- HfCp2Me2 adsorbed on dried amorphous SiO2, with strained, exposed Si and 1.4 free OH per nm², coverage 0.69 per nm², reacted: split into HfC11H13 (on O) and CH3 (on Si), 1 Hf-C bond opened: HSE06-D3//r2SCAN+rVV10 (remark: the same calculation in r2SCAN+rVV10 missed its lab check; one small patch, and a learned potential made the glass; the surface is metastable, as it has a lower form; other products may be lower) energy of reactive adsorption from the gas phase, negative for exothermic adsorption -4.35 eV
- Cl2 adsorbed on Mo(110), with half a layer of O in threefold hollows (2×1), coverage 0.89 per nm², reacted: split into 2 × Cl (on Mo), 1 Cl-Cl bond opened: r2SCAN+rVV10 (remark: not checked against measurements) energy of reactive adsorption from the gas phase, negative for exothermic adsorption -5.41 eV
- adsorbed HCl on bare Ni(100), coverage 1.04 per nm², reacted: split into Cl (on Ni) and H (on Ni), 1 Cl-H bond opened: r2SCAN+rVV10 (remark: this method missed its lab check; other products may be lower) energy of reactive adsorption from the gas phase, negative for exothermic adsorption -2.63 eV
- GaEt3 adsorbed on bare Ru(0001), coverage 0.99 per nm², reacted: split into GaC2H5 (on Ru) and 2 × C2H5 (on Ru), 2 Ga-C bonds opened: r2SCAN+rVV10 (remark: this method missed its lab check; other products may be lower) energy of reactive adsorption from the gas phase, negative for exothermic adsorption -3.59 eV
- F2 adsorbed on bare Co(0001), coverage 1.19 per nm², reacted: split into 2 × F (on Co), 1 F-F bond opened: r2SCAN+rVV10 (remark: this method missed its lab check) energy of reactive adsorption from the gas phase, negative for exothermic adsorption -7.40 eV
- AlMe3 adsorbed on Si0.5Ge0.5(100)-(2×1), with one H on each dimer atom, coverage 0.82 per nm², reacted: split into AlC2H6 (on Ge) and CH3 (on Si), 1 Al-C bond opened: ωB97M-V//r2SCAN+rVV10 (remark: not checked against measurements; one random arrangement of the alloy; counts from the monomer, though the vapour can be largely dimers; other products may be lower) energy of reactive adsorption from the gas phase, negative for exothermic adsorption -0.98 eV
- SnCl4 adsorbed on Ir(111)-(2×2)-O with 0.25 ML O in fcc hollows, coverage 0.98 per nm², reacted: split into SnCl (on Ir) and 3 × Cl (on Ir), 3 Sn-Cl bonds opened: r2SCAN+rVV10 (remark: not checked against measurements; other products may be lower) energy of reactive adsorption from the gas phase, negative for exothermic adsorption -2.87 eV
- SiCl4 on hydroxyl-covered β-Ga2O3(010), terminal OH density 5.8 nm⁻², bridging OH density 5.8 nm⁻², coverage 0.73 per nm², reacted: split into SiCl3 (on O) and Cl (on Ga), 1 Si-Cl bond opened: r2SCAN+rVV10 (remark: not checked against measurements; other products may be lower) energy of reactive adsorption from the gas phase, negative for exothermic adsorption -2.00 eV